Simulation summary

Calculations on Ba2RuO5(OH) (space group Cm) with r²SCAN shifted to the HSE06 gap yield a n(589 nm) at 5° from the a axis of 2.22, a refractive index at 589 nm for light polarized along b of 2.57 and a RI at 589 nm (close to the ab-plane normal) of 2.58.
With r²SCAN, we obtain for Ca2ZnAl3 (space group Cm) a Vzz(Zn) of 2.90 ×10²¹ V/m², an asymmetry parameter of the electric field gradient at Zn of 0.18, a size of the Zn NMR quadrupolar coupling CQ of 8.56 MHz and a highest NQR transition frequency for Zn of 2.55 MHz.